Relaxed structures from a DFT study of the etch step (*NH)(*O)SiF2 + HF(g) + H2O(g) → (*NH)SiF3 + *OH + H2O(g) (HF breaking the Si-O back bond, with H2O as the proton's relay; once the site has reacted with 1 HF) on amorphous Si2N2O with 1.7 NH2, 3.4 OH and 3.4 NH per nm²

They can include metastable forms, forms that only their symmetry keeps from distorting, and reference structures, such as a clean host or a free molecule. Many lattices were held, and may come from another functional. Learned potentials proposed many of the starting structures, and made any amorphous part.

A slab (2 F, 24 H, 38 N, 17 O and 35 Si atoms), relaxed in r2SCAN+rVV10 with the first 43 atoms held:
116
Lattice="10.922 0 0 0.0679 10.7905 0 0 0 27.5" pbc="T T F"
H 0.708 9.594 6
H 10.115 7.177 6.79
N 0.896 10.101 6.853
H 7.609 5.787 6.981
H 4.85 7.588 7.139
H 3.106 3.447 7.18
H 0.412 4.178 7.151
H 6.426 8.573 7.28
H 3.903 5.499 7.486
H 7.761 3.693 7.649
O 9.733 1.228 7.785
H 4.053 0.94 7.923
N 7.094 8.241 7.956
Si 10.594 10.637 7.956
N 2.712 3.195 8.079
Si 4.576 6.609 8.206
Si 7.427 6.565 8.23
Si 10.137 7.73 8.165
N 9.49 9.339 8.226
N 7.232 0.273 8.261
Si 1.631 9.395 8.302
H 3.095 9.39 8.338
N 7.762 3.069 8.437
Si 1.142 3.917 8.402
H 6.286 0.528 8.525
Si 8.35 1.501 8.583
N 0.922 7.84 8.628
Si 3.59 1.934 8.909
Si 7.85 9.495 8.861
N 6.018 6.035 9.082
N 8.939 6.819 9.06
N 0.775 10.541 9.269
N 3.588 7.161 9.469
O 0.424 2.97 9.571
N 1.164 5.246 9.554
Si 1.85 6.815 9.665
O 4.874 2.335 9.835
O 2.588 1.441 10.069
Si 8.107 3.356 10.133
N 8.503 1.684 10.305
N 9.365 4.446 10.44
Si 9.002 6.091 10.548
Si 0.161 4.258 10.594
Si 1.465 0.429 10.612
N 7.656 9.667 10.609
Si 6.16 5.464 10.72
N 6.69 3.831 10.951
Si 3.833 7.163 11.188
Si 7.775 0.543 11.262
Si 5.571 2.569 11.284
O 10.333 6.607 11.299
O 2.447 10.01 11.271
N 7.508 6.33 11.359
N 2.102 7.237 11.351
O 4.79 5.875 11.491
N 0.454 1.023 11.906
N 6.276 1.121 11.974
Si 1.804 8.756 12.075
N 0.139 9.088 12.111
O 4.399 8.347 12.154
O 4.58 3.368 12.265
N 0.399 4.009 12.338
Si 7.962 9.215 12.31
N 8.81 10.727 12.537
Si 10.413 7.62 12.58
Si 10.475 10.601 12.704
Si 0.843 2.416 12.873
Si 7.96 6.431 13.002
N 8.81 7.916 12.968
N 2.457 2.271 13.347
Si 5.907 0.179 13.437
N 6.622 9.338 13.387
Si 3.723 3.366 13.607
Si 10.656 5.036 13.71
N 8.904 5.157 13.685
N 0.334 6.693 13.731
N 2.324 8.615 13.723
Si 3.986 8.98 13.657
N 4.287 10.691 13.703
O 3.369 4.855 14.15
O 10.92 2.135 14.265
N 6.825 6.477 14.262
O 10.712 10.457 14.341
Si 3.255 1.139 14.407
O 6.602 0.942 14.725
Si 6.458 8.122 14.688
N 4.416 2.391 14.841
O 6.811 3.675 14.776
Si 1.4 7.586 14.768
Si 7.643 5.066 14.943
N 4.803 8.304 14.986
Si 0.353 0.873 15.237
N 0.32 4.524 15.228
Si 6.051 2.352 15.356
N 2.033 0.638 15.495
H 10.833 9.029 15.517
H 0.097 3.623 15.61
H 4.294 7.661 15.577
Si 3.237 5.232 15.716
H 0.233 5.243 15.934
N 2.383 6.673 15.851
O 0.548 8.409 15.903
O 7.44 8.473 15.957
H 7.511 9.414 16.148
H 2.303 10.66 16.127
F 4.707 5.443 16.303
N 8.04 5.278 16.568
O 10.539 1.01 16.676
H 9.578 1.068 16.667
F 2.69 4.1 16.676
H 2.194 6.974 16.802
H 8.383 6.176 16.879
N 6.397 2.301 17.027
H 8.369 4.513 17.137
H 6.237 3.165 17.532
H 6.024 1.53 17.564

A slab (3 F, 27 H, 38 N, 18 O and 35 Si atoms), relaxed in r2SCAN+rVV10 with the first 43 atoms held:
121
Lattice="10.922 0 0 0.0679 10.7905 0 0 0 27.5" pbc="T T F"
H 0.708 9.594 6
H 10.115 7.177 6.79
N 0.896 10.101 6.853
H 7.609 5.787 6.981
H 4.85 7.588 7.139
H 3.106 3.447 7.18
H 0.412 4.178 7.151
H 6.426 8.573 7.28
H 3.903 5.499 7.486
H 7.761 3.693 7.649
O 9.733 1.228 7.785
H 4.053 0.94 7.923
N 7.094 8.241 7.956
Si 10.594 10.637 7.956
N 2.712 3.195 8.079
Si 4.576 6.609 8.206
Si 7.427 6.565 8.23
Si 10.137 7.73 8.165
N 9.49 9.339 8.226
N 7.232 0.273 8.261
Si 1.631 9.395 8.302
H 3.095 9.39 8.338
N 7.762 3.069 8.437
Si 1.142 3.917 8.402
H 6.286 0.528 8.525
Si 8.35 1.501 8.583
N 0.922 7.84 8.628
Si 3.59 1.934 8.909
Si 7.85 9.495 8.861
N 6.018 6.035 9.082
N 8.939 6.819 9.06
N 0.775 10.541 9.269
N 3.588 7.161 9.469
O 0.424 2.97 9.571
N 1.164 5.246 9.554
Si 1.85 6.815 9.665
O 4.874 2.335 9.835
O 2.588 1.441 10.069
Si 8.107 3.356 10.133
N 8.503 1.684 10.305
N 9.365 4.446 10.44
Si 9.002 6.091 10.548
Si 0.161 4.258 10.594
Si 1.466 0.427 10.61
N 7.661 9.66 10.608
Si 6.16 5.461 10.72
N 6.691 3.831 10.946
Si 3.834 7.162 11.189
Si 7.777 0.538 11.258
Si 5.578 2.564 11.281
O 10.33 6.597 11.313
O 2.441 10.001 11.264
N 7.511 6.323 11.363
N 2.099 7.229 11.35
O 4.788 5.87 11.488
N 0.457 1.02 11.902
N 6.272 1.109 11.946
Si 1.8 8.749 12.07
N 0.136 9.08 12.132
O 4.4 8.348 12.151
O 4.601 3.358 12.279
Si 7.96 9.218 12.316
N 0.384 4.01 12.354
N 8.814 10.725 12.532
Si 10.403 7.614 12.593
Si 10.477 10.606 12.717
Si 0.85 2.405 12.871
Si 7.933 6.438 13.014
N 8.802 7.913 12.978
N 2.463 2.294 13.343
Si 5.902 0.198 13.428
N 6.614 9.35 13.387
Si 3.747 3.364 13.621
Si 3.982 8.996 13.649
Si 10.592 5.031 13.679
N 8.867 5.167 13.734
N 0.324 6.659 13.74
N 2.327 8.598 13.711
N 4.275 10.707 13.684
O 3.402 4.875 14.14
N 6.775 6.493 14.238
O 0.024 2.164 14.262
O 10.729 10.489 14.344
Si 3.242 1.143 14.417
O 6.599 0.997 14.673
O 6.704 3.712 14.687
Si 6.442 8.141 14.687
Si 1.4 7.585 14.753
N 4.385 2.393 14.881
Si 7.556 5.065 14.961
N 4.789 8.333 14.987
Si 0.325 0.917 15.28
Si 6.033 2.379 15.364
N 10.917 4.445 15.351
H 10.932 9.167 15.382
N 2.019 0.652 15.493
H 0.856 3.935 15.527
H 4.274 7.769 15.648
H 10.111 3.792 15.689
Si 3.295 5.28 15.7
N 2.333 6.646 15.849
O 0.531 8.468 15.828
H 10.884 5.261 16.024
O 7.411 8.447 15.971
H 7.492 9.372 16.23
H 2.308 10.769 16.219
F 8.983 3.028 16.259
F 4.721 5.5 16.346
H 9.785 1.805 16.615
F 2.647 4.111 16.56
N 7.893 5.429 16.594
O 10.481 1.07 16.667
H 1.993 6.801 16.796
H 10.553 7.267 16.891
N 6.235 2.415 17.041
H 7.325 6.176 16.978
H 9.501 6.132 17.088
H 7.91 4.616 17.199
O 10.451 6.362 17.236
H 7.181 2.333 17.389
H 5.555 1.992 17.653

A slab (2 F, 24 H, 38 N, 17 O and 35 Si atoms), relaxed in r2SCAN+rVV10 with the first 43 atoms held:
116
Lattice="10.922 0 0 0.0679 10.7905 0 0 0 27.5" pbc="T T F"
H 0.708 9.594 6
H 10.115 7.177 6.79
N 0.896 10.101 6.853
H 7.609 5.787 6.981
H 4.85 7.588 7.139
H 3.106 3.447 7.18
H 0.412 4.178 7.151
H 6.426 8.573 7.28
H 3.903 5.499 7.486
H 7.761 3.693 7.649
O 9.733 1.228 7.785
H 4.053 0.94 7.923
N 7.094 8.241 7.956
Si 10.594 10.637 7.956
N 2.712 3.195 8.079
Si 4.576 6.609 8.206
Si 7.427 6.565 8.23
Si 10.137 7.73 8.165
N 9.49 9.339 8.226
N 7.232 0.273 8.261
Si 1.631 9.395 8.302
H 3.095 9.39 8.338
N 7.762 3.069 8.437
Si 1.142 3.917 8.402
H 6.286 0.528 8.525
Si 8.35 1.501 8.583
N 0.922 7.84 8.628
Si 3.59 1.934 8.909
Si 7.85 9.495 8.861
N 6.018 6.035 9.082
N 8.939 6.819 9.06
N 0.775 10.541 9.269
N 3.588 7.161 9.469
O 0.424 2.97 9.571
N 1.164 5.246 9.554
Si 1.85 6.815 9.665
O 4.874 2.335 9.835
O 2.588 1.441 10.069
Si 8.107 3.356 10.133
N 8.503 1.684 10.305
N 9.365 4.446 10.44
Si 9.002 6.091 10.548
Si 0.161 4.258 10.594
Si 1.465 0.429 10.612
N 7.656 9.668 10.61
Si 6.159 5.464 10.72
N 6.689 3.831 10.952
Si 3.834 7.164 11.189
Si 7.774 0.544 11.263
Si 5.57 2.57 11.285
O 10.333 6.607 11.299
O 2.447 10.01 11.271
N 7.508 6.331 11.359
N 2.102 7.237 11.351
O 4.791 5.875 11.492
N 0.454 1.023 11.905
N 6.276 1.122 11.976
Si 1.804 8.756 12.075
N 0.139 9.088 12.11
O 4.4 8.347 12.155
O 4.578 3.369 12.264
N 0.399 4.008 12.338
Si 7.962 9.216 12.311
N 8.809 10.728 12.538
Si 10.413 7.62 12.579
Si 10.475 10.602 12.704
Si 0.843 2.415 12.873
Si 7.96 6.432 13.002
N 8.811 7.917 12.967
N 2.456 2.271 13.347
Si 5.907 0.18 13.439
N 6.623 9.339 13.389
Si 3.722 3.367 13.607
Si 10.657 5.037 13.708
N 8.906 5.159 13.684
N 0.335 6.694 13.73
N 2.323 8.616 13.723
Si 3.985 8.98 13.658
N 4.286 10.691 13.705
O 3.367 4.856 14.149
O 10.92 2.135 14.266
N 6.826 6.478 14.261
O 10.713 10.457 14.34
Si 3.255 1.14 14.408
O 6.601 0.943 14.728
Si 6.458 8.122 14.689
N 4.416 2.394 14.841
O 6.814 3.674 14.765
Si 1.4 7.587 14.769
Si 7.643 5.066 14.94
N 4.803 8.304 14.986
Si 0.353 0.872 15.238
N 0.321 4.526 15.227
Si 6.051 2.357 15.353
N 2.033 0.64 15.497
H 10.828 9.025 15.52
H 0.097 3.624 15.608
H 4.295 7.661 15.577
Si 3.234 5.231 15.717
H 0.224 5.244 15.933
N 2.383 6.674 15.852
O 0.546 8.408 15.904
O 7.437 8.468 15.962
H 2.304 10.666 16.133
H 7.496 9.407 16.165
F 4.704 5.441 16.304
N 8.039 5.269 16.566
O 10.537 1.007 16.675
H 9.576 1.063 16.664
F 2.687 4.101 16.677
H 2.188 6.971 16.803
H 8.362 6.169 16.891
N 6.399 2.318 17.024
H 8.364 4.503 17.135
H 6.244 3.189 17.519
H 6.02 1.556 17.571

A slab (3 F, 27 H, 38 N, 18 O and 35 Si atoms), relaxed in r2SCAN+rVV10 with the first 43 atoms held:
121
Lattice="10.922 0 0 0.0679 10.7905 0 0 0 27.5" pbc="T T F"
H 0.708 9.594 6
H 10.115 7.177 6.79
N 0.896 10.101 6.853
H 7.609 5.787 6.981
H 4.85 7.588 7.139
H 3.106 3.447 7.18
H 0.412 4.178 7.151
H 6.426 8.573 7.28
H 3.903 5.499 7.486
H 7.761 3.693 7.649
O 9.733 1.228 7.785
H 4.053 0.94 7.923
N 7.094 8.241 7.956
Si 10.594 10.637 7.956
N 2.712 3.195 8.079
Si 4.576 6.609 8.206
Si 7.427 6.565 8.23
Si 10.137 7.73 8.165
N 9.49 9.339 8.226
N 7.232 0.273 8.261
Si 1.631 9.395 8.302
H 3.095 9.39 8.338
N 7.762 3.069 8.437
Si 1.142 3.917 8.402
H 6.286 0.528 8.525
Si 8.35 1.501 8.583
N 0.922 7.84 8.628
Si 3.59 1.934 8.909
Si 7.85 9.495 8.861
N 6.018 6.035 9.082
N 8.939 6.819 9.06
N 0.775 10.541 9.269
N 3.588 7.161 9.469
O 0.424 2.97 9.571
N 1.164 5.246 9.554
Si 1.85 6.815 9.665
O 4.874 2.335 9.835
O 2.588 1.441 10.069
Si 8.107 3.356 10.133
N 8.503 1.684 10.305
N 9.365 4.446 10.44
Si 9.002 6.091 10.548
Si 0.161 4.258 10.594
Si 1.466 0.428 10.614
N 7.661 9.663 10.609
Si 6.158 5.463 10.718
N 6.687 3.829 10.953
Si 3.833 7.163 11.191
Si 7.783 0.536 11.256
Si 5.575 2.563 11.279
O 10.335 6.605 11.289
O 2.45 10.008 11.273
N 7.507 6.329 11.353
N 2.104 7.235 11.35
O 4.786 5.867 11.489
N 0.464 1.023 11.911
N 6.273 1.107 11.95
Si 1.8 8.753 12.074
N 0.136 9.084 12.085
O 4.396 8.342 12.169
O 4.596 3.334 12.299
Si 7.968 9.218 12.314
N 0.383 4.013 12.352
N 8.815 10.73 12.535
Si 10.416 7.617 12.567
Si 10.483 10.594 12.703
Si 0.815 2.417 12.896
Si 7.943 6.444 12.997
N 8.813 7.916 12.963
Si 5.899 0.169 13.404
N 2.436 2.303 13.395
N 6.621 9.343 13.387
Si 3.719 3.373 13.624
Si 10.618 5.051 13.745
N 8.877 5.18 13.709
N 0.344 6.69 13.71
N 2.312 8.614 13.728
Si 3.969 8.989 13.663
N 4.277 10.71 13.697
O 3.406 4.88 14.152
N 6.772 6.496 14.218
O 10.902 2.092 14.277
O 10.733 10.406 14.326
Si 3.229 1.136 14.424
O 6.615 0.979 14.661
Si 6.451 8.138 14.703
O 6.777 3.725 14.755
Si 1.378 7.582 14.773
N 4.396 2.405 14.894
Si 7.605 5.133 14.957
N 4.796 8.347 15.001
Si 6.051 2.377 15.24
Si 0.312 0.832 15.252
N 0.059 4.524 15.324
N 2.014 0.617 15.5
H 0.947 4.094 15.535
H 10.762 8.959 15.539
H 10.273 3.914 15.725
Si 3.316 5.307 15.708
H 4.28 7.786 15.664
N 2.383 6.685 15.855
O 0.529 8.394 15.916
O 7.433 8.381 15.971
H 2.285 10.624 16.114
F 4.769 5.489 16.319
H 7.568 9.261 16.379
O 10.427 0.893 16.646
F 2.72 4.147 16.618
N 7.927 5.389 16.588
H 9.88 1.739 16.817
H 8.152 6.349 16.821
H 1.988 6.801 16.785
N 6.523 2.283 16.974
H 7.632 2.537 17.018
F 8.943 2.827 16.992
H 8.888 0.089 17.09
H 8.519 4.719 17.067
H 6.469 1.339 17.363
O 8.095 10.554 17.441
H 6.03 2.943 17.571
H 8.335 10.083 18.246

A slab (2 F, 24 H, 38 N, 17 O and 35 Si atoms), relaxed in r2SCAN+rVV10 with the first 43 atoms held:
116
Lattice="10.922 0 0 0.0679 10.7905 0 0 0 27.5" pbc="T T F"
H 0.708 9.594 6
H 10.115 7.177 6.79
N 0.896 10.101 6.853
H 7.609 5.787 6.981
H 4.85 7.588 7.139
H 3.106 3.447 7.18
H 0.412 4.178 7.151
H 6.426 8.573 7.28
H 3.903 5.499 7.486
H 7.761 3.693 7.649
O 9.733 1.228 7.785
H 4.053 0.94 7.923
N 7.094 8.241 7.956
Si 10.594 10.637 7.956
N 2.712 3.195 8.079
Si 4.576 6.609 8.206
Si 7.427 6.565 8.23
Si 10.137 7.73 8.165
N 9.49 9.339 8.226
N 7.232 0.273 8.261
Si 1.631 9.395 8.302
H 3.095 9.39 8.338
N 7.762 3.069 8.437
Si 1.142 3.917 8.402
H 6.286 0.528 8.525
Si 8.35 1.501 8.583
N 0.922 7.84 8.628
Si 3.59 1.934 8.909
Si 7.85 9.495 8.861
N 6.018 6.035 9.082
N 8.939 6.819 9.06
N 0.775 10.541 9.269
N 3.588 7.161 9.469
O 0.424 2.97 9.571
N 1.164 5.246 9.554
Si 1.85 6.815 9.665
O 4.874 2.335 9.835
O 2.588 1.441 10.069
Si 8.107 3.356 10.133
N 8.503 1.684 10.305
N 9.365 4.446 10.44
Si 9.002 6.091 10.548
Si 0.161 4.258 10.594
Si 1.465 0.428 10.613
N 7.66 9.667 10.61
Si 6.16 5.465 10.721
N 6.69 3.831 10.953
Si 3.834 7.165 11.189
Si 7.778 0.542 11.263
Si 5.574 2.567 11.281
O 10.334 6.609 11.29
N 2.103 7.237 11.349
O 2.449 10.01 11.272
N 7.509 6.329 11.364
O 4.79 5.874 11.491
N 0.458 1.023 11.907
N 6.277 1.12 11.971
Si 1.803 8.755 12.074
N 0.138 9.089 12.098
O 4.398 8.347 12.16
O 4.574 3.356 12.26
N 0.389 4.016 12.344
Si 7.965 9.217 12.313
N 8.811 10.73 12.54
Si 10.418 7.62 12.569
Si 10.478 10.599 12.705
Si 0.822 2.42 12.882
Si 7.956 6.44 13.009
N 8.816 7.918 12.969
Si 5.901 0.181 13.431
N 2.437 2.301 13.374
N 6.618 9.341 13.385
Si 3.728 3.369 13.606
Si 10.633 5.052 13.731
N 8.89 5.165 13.701
N 0.35 6.689 13.707
N 2.318 8.613 13.726
Si 3.976 8.988 13.656
N 4.276 10.702 13.694
O 3.416 4.878 14.139
O 10.903 2.103 14.264
N 6.819 6.49 14.266
O 10.717 10.427 14.338
Si 3.241 1.145 14.41
O 6.597 0.949 14.719
Si 6.454 8.134 14.695
N 4.404 2.394 14.847
O 6.757 3.696 14.758
Si 1.392 7.576 14.77
Si 7.621 5.068 14.945
N 4.799 8.324 14.987
Si 0.342 0.849 15.238
Si 6.039 2.356 15.346
N 0.074 4.531 15.316
N 2.027 0.633 15.498
H 0.984 4.159 15.545
H 10.799 8.98 15.543
H 10.329 3.855 15.664
Si 3.339 5.298 15.695
H 4.277 7.773 15.653
N 2.397 6.672 15.845
O 0.546 8.387 15.914
O 7.433 8.499 15.959
H 7.5 9.443 16.136
H 2.302 10.65 16.123
F 4.789 5.488 16.308
F 2.737 4.14 16.604
N 8.045 5.189 16.569
H 9.57 1.017 16.674
O 10.531 0.961 16.679
H 2.032 6.811 16.783
H 8.658 5.93 16.878
N 6.393 2.304 17.019
H 8.122 4.36 17.139
H 6.122 1.469 17.522
H 6.107 3.114 17.555

A slab (3 F, 27 H, 38 N, 18 O and 35 Si atoms), relaxed in r2SCAN+rVV10 with the first 43 atoms held:
121
Lattice="10.922 0 0 0.0679 10.7905 0 0 0 27.5" pbc="T T F"
H 0.708 9.594 6
H 10.115 7.177 6.79
N 0.896 10.101 6.853
H 7.609 5.787 6.981
H 4.85 7.588 7.139
H 3.106 3.447 7.18
H 0.412 4.178 7.151
H 6.426 8.573 7.28
H 3.903 5.499 7.486
H 7.761 3.693 7.649
O 9.733 1.228 7.785
H 4.053 0.94 7.923
N 7.094 8.241 7.956
Si 10.594 10.637 7.956
N 2.712 3.195 8.079
Si 4.576 6.609 8.206
Si 7.427 6.565 8.23
Si 10.137 7.73 8.165
N 9.49 9.339 8.226
N 7.232 0.273 8.261
Si 1.631 9.395 8.302
H 3.095 9.39 8.338
N 7.762 3.069 8.437
Si 1.142 3.917 8.402
H 6.286 0.528 8.525
Si 8.35 1.501 8.583
N 0.922 7.84 8.628
Si 3.59 1.934 8.909
Si 7.85 9.495 8.861
N 6.018 6.035 9.082
N 8.939 6.819 9.06
N 0.775 10.541 9.269
N 3.588 7.161 9.469
O 0.424 2.97 9.571
N 1.164 5.246 9.554
Si 1.85 6.815 9.665
O 4.874 2.335 9.835
O 2.588 1.441 10.069
Si 8.107 3.356 10.133
N 8.503 1.684 10.305
N 9.365 4.446 10.44
Si 9.002 6.091 10.548
Si 0.161 4.258 10.594
Si 1.464 0.429 10.614
N 7.663 9.659 10.608
Si 6.159 5.463 10.72
N 6.69 3.831 10.951
Si 3.833 7.163 11.19
Si 7.78 0.536 11.253
Si 5.574 2.566 11.277
O 10.331 6.606 11.301
O 2.447 10.008 11.272
N 7.507 6.327 11.364
N 2.103 7.237 11.351
O 4.789 5.872 11.491
N 0.454 1.021 11.905
N 6.266 1.103 11.933
Si 1.799 8.755 12.076
N 0.135 9.085 12.11
O 4.405 8.34 12.166
O 4.6 3.362 12.28
N 0.392 4.003 12.343
Si 7.97 9.216 12.31
N 8.814 10.728 12.532
Si 10.411 7.618 12.584
Si 10.479 10.602 12.712
Si 0.837 2.407 12.886
Si 7.951 6.431 13.01
N 8.808 7.913 12.973
N 2.46 2.263 13.338
Si 5.904 0.184 13.401
N 6.626 9.347 13.384
Si 3.71 3.368 13.6
Si 10.654 5.034 13.713
N 8.896 5.16 13.702
N 0.335 6.689 13.73
N 2.324 8.614 13.723
Si 3.98 8.991 13.656
N 4.29 10.7 13.715
O 3.349 4.856 14.14
O 10.92 2.123 14.276
N 6.822 6.498 14.282
O 10.734 10.449 14.339
Si 3.249 1.147 14.43
O 6.62 1.004 14.627
Si 6.484 8.159 14.705
Si 1.394 7.589 14.771
N 4.405 2.419 14.857
O 6.862 3.692 14.918
Si 7.667 5.115 14.991
N 4.808 8.338 15.011
N 0.314 4.522 15.232
Si 0.344 0.861 15.27
Si 6.039 2.353 15.317
N 2.032 0.681 15.52
H 4.323 7.6 15.51
H 10.832 9.032 15.536
H 0.119 3.611 15.607
Si 3.222 5.225 15.711
N 2.388 6.675 15.845
H 0.241 5.237 15.944
O 0.534 8.391 15.908
O 7.426 8.5 15.989
H 2.31 0.112 16.315
F 4.697 5.433 16.289
H 7.567 9.42 16.273
H 4.692 9.695 16.33
N 8.086 5.41 16.602
O 10.542 0.966 16.697
F 2.679 4.097 16.676
H 9.607 0.699 16.812
H 8.297 6.37 16.848
H 2.229 7.002 16.793
N 6.297 2.06 17.028
O 4.551 10.388 17.018
F 7.991 0.255 17.142
H 7.306 1.065 17.114
H 8.652 4.756 17.123
H 5.497 1.553 17.41
H 6.453 2.897 17.582
H 4.881 9.981 17.826
